First-principles data

## MoGa2O6 in P42/mnm, temperature: 900, bands: hse06, carriers: holes, doping: 19
phonons at Γ and the response to a field (r2SCAN) results
static relative permittivity supplied to AMSET: 48.7
polar phonon effective energy ħω_eff: 64 meV

## Be2MgSe3 in Cmc21, temperature: 900, bands: hse06, carriers: electrons, doping: 19
phonons at Γ and the response to a field (r2SCAN+rVV10) results
static relative permittivity supplied to AMSET: 7.7
polar phonon effective energy ħω_eff: 53 meV

## Rb2Te2 in P-62m
phonons at Γ and the response to a field (r2SCAN+rVV10) results
static relative permittivity supplied to AMSET: 5.8
polar phonon effective energy ħω_eff: 13 meV

## CuLi2Sb in F-43m
phonons at Γ and the response to a field (r2SCAN+rVV10) results
static relative permittivity supplied to AMSET: 21.5
polar phonon effective energy ħω_eff: 32 meV

## MgSbO3 in R3
phonons at Γ and the response to a field (r2SCAN) results
static relative permittivity supplied to AMSET: 50.2
polar phonon effective energy ħω_eff: 59 meV

## BeZnGe2N4 in Pc, temperature: 900, bands: hse06, carriers: electrons, doping: 19
phonons at Γ and the response to a field (r2SCAN) results
static relative permittivity supplied to AMSET: 9.7
polar phonon effective energy ħω_eff: 94 meV

## Al2GeS in I-42d
phonons at Γ and the response to a field (r2SCAN+rVV10) results
static relative permittivity supplied to AMSET: 12.1
polar phonon effective energy ħω_eff: 48 meV

## InCu2BSe4 in I-4
phonons at Γ and the response to a field (r2SCAN) results
static relative permittivity supplied to AMSET: 11.8
polar phonon effective energy ħω_eff: 25 meV

## ordered Mg0.5Hg0.25Cd0.25Se in I-42m
phonons at Γ and the response to a field (r2SCAN+rVV10) results
static relative permittivity supplied to AMSET: 10.1
polar phonon effective energy ħω_eff: 19 meV

## ordered Ga0.5Al0.5As0.5P0.5 in R3m
phonons at Γ and the response to a field (r2SCAN) results
static relative permittivity supplied to AMSET: 11.1
polar phonon effective energy ħω_eff: 47 meV

## TlTeI3 in P1
phonons at Γ and the response to a field (r2SCAN+rVV10) results
static relative permittivity supplied to AMSET: 17.3
polar phonon effective energy ħω_eff: 10 meV

## SnZnSbP in Cc
phonons at Γ and the response to a field (r2SCAN+rVV10) results
static relative permittivity supplied to AMSET: 16.0
polar phonon effective energy ħω_eff: 31 meV

## BiRhTe in P213
phonons at Γ and the response to a field (r2SCAN+rVV10) results
static relative permittivity supplied to AMSET: 40.7
polar phonon effective energy ħω_eff: 20 meV

## Mg2SbN3 in C2/m, temperature: 600, bands: hse06, carriers: holes, doping: 19
phonons at Γ and the response to a field (r2SCAN) results
static relative permittivity supplied to AMSET: 18.4
polar phonon effective energy ħω_eff: 83 meV

## ordered Ba0.75Sr0.25MoO4 in P1
phonons at Γ and the response to a field (r2SCAN+U) results
static relative permittivity supplied to AMSET: 9.5
polar phonon effective energy ħω_eff: 37 meV

## BiAsO4 in I41/a
phonons at Γ and the response to a field (r2SCAN) results
static relative permittivity supplied to AMSET: 33.2
polar phonon effective energy ħω_eff: 47 meV

## RhTaO4 in I41md
phonons at Γ and the response to a field (r2SCAN) results
static relative permittivity supplied to AMSET: 25.3
polar phonon effective energy ħω_eff: 51 meV

## ordered CdTe0.8S0.2 in R3m
phonons at Γ and the response to a field (r2SCAN+rVV10) results
static relative permittivity supplied to AMSET: 10.7
polar phonon effective energy ħω_eff: 23 meV

## GaBe2CuSe4 in I-42m
phonons at Γ and the response to a field (r2SCAN) results
static relative permittivity supplied to AMSET: 9.2
polar phonon effective energy ħω_eff: 44 meV

## HgCd3S4 in P-43m
phonons at Γ and the response to a field (r2SCAN+rVV10) results
static relative permittivity supplied to AMSET: 11.4
polar phonon effective energy ħω_eff: 25 meV

## ordered BeTe0.75Se0.25 in I-42m, temperature: 900, bands: hse06, carriers: electrons, doping: 19
phonons at Γ and the response to a field (r2SCAN+rVV10) results
static relative permittivity supplied to AMSET: 8.1
polar phonon effective energy ħω_eff: 63 meV

## Ga2SrN2 in R-3m
phonons at Γ and the response to a field (r2SCAN) results
static relative permittivity supplied to AMSET: 16.7
polar phonon effective energy ħω_eff: 67 meV

## ZrRb2Te3 in P21/c
phonons at Γ and the response to a field (r2SCAN+rVV10) results
static relative permittivity supplied to AMSET: 15.5
polar phonon effective energy ħω_eff: 13 meV

## VLaN3 in P21/c, temperature: 900, bands: hse06, carriers: electrons, doping: 19
phonons at Γ and the response to a field (r2SCAN) results
static relative permittivity supplied to AMSET: 17.3
polar phonon effective energy ħω_eff: 50 meV

## CdZn3S4 in I-42m, temperature: 900, bands: hse06, carriers: holes, doping: 19
phonons at Γ and the response to a field (r2SCAN+rVV10) results
static relative permittivity supplied to AMSET: 8.6
polar phonon effective energy ħω_eff: 41 meV

## Cu2CdCl4 in I-42m, temperature: 900, bands: hse06, carriers: electrons, doping: 19
phonons at Γ and the response to a field (r2SCAN) results
static relative permittivity supplied to AMSET: 6.6
polar phonon effective energy ħω_eff: 20 meV

## Bi2OF4 in C2/c
phonons at Γ and the response to a field (r2SCAN) results
static relative permittivity supplied to AMSET: 28.8
polar phonon effective energy ħω_eff: 48 meV

## CuGa2AsTe2 in I-4m2, temperature: 300, bands: hse06, carriers: holes, doping: 19
phonons at Γ and the response to a field (r2SCAN+rVV10) results
static relative permittivity supplied to AMSET: 14.1
polar phonon effective energy ħω_eff: 28 meV

## In3ScS6 in I41/amd, temperature: 900, bands: hse06, carriers: holes, doping: 19
phonons at Γ and the response to a field (r2SCAN) results
static relative permittivity supplied to AMSET: 13.2
polar phonon effective energy ħω_eff: 37 meV

## BeMgSi2P4 in I-4
phonons at Γ and the response to a field (r2SCAN+rVV10) results
static relative permittivity supplied to AMSET: 10.2
polar phonon effective energy ħω_eff: 61 meV

## BaGe2 in Pnma, temperature: 600, bands: hse06, carriers: holes, doping: 19
phonons at Γ and the response to a field (r2SCAN+rVV10) results
static relative permittivity supplied to AMSET: 18.6
polar phonon effective energy ħω_eff: 15 meV

## Ag2Ga2TeS3 in C2
phonons at Γ and the response to a field (r2SCAN) results
static relative permittivity supplied to AMSET: 10.1
polar phonon effective energy ħω_eff: 31 meV